Simulation summary

| Formula | Case | Method | Remark | Al dopant formation energy with α-Al2O3 and H2O as sources and monoclinic ZrO2 as sink [eV per Al] | Vacuum-level step change ΔΔE_vac (doped minus undoped, dopant side minus opposite side) [eV] |
|---|---|---|---|---|---|
| unsupported (111) nanosheet comprising 6 cationic layers of m-ZrO2 (P21/c) | bare, 1 Al_Zr + 1 H_i per 49 Å² cell, dopants in the surface cation layer | r²SCAN on r²SCAN+rVV10 geometries | not checked against measurements; includes a lasting rearrangement of the host | 0.071 | -0.40 |